First-principles data

formula; system; method; remark; ¹⁷O C_Q [MHz]; EFG asymmetry parameter η
a-InGaZnO4 cooled at a rate of 3 × 10¹² K/s; "O atom (bonded to 2 In and 1 Ga; to 2 In, 1 Ga and 1 Zn without the defect; 3.00 Å from the defect) at interstitial H (charge -1; as a hydroxyl; nearest metals Ga at 2.6 Å, Ga at 2.6 Å, Zn at 3.1 Å, Zn at 3.1 Å and Zn at 3.2 Å)"; r²SCAN; "such values missed their lab check; a learned potential made the glass; metals trap two of the electrons, and in HSE06 such forms are almost never as stable as charge +1; includes a lasting rearrangement of the glass"; 5.43; 0.44